Calculated properties

crystal; symmetry; theory; remark; mixing energy relative to ScPtSb and ScPtBi in the F-43m structure [meV atom⁻¹]
scandium platinum bismuth antimonide (Sc4Pt4Bi3Sb); #215; HSE; doubtful: it includes the strain energy of another functional's geometry; 2.321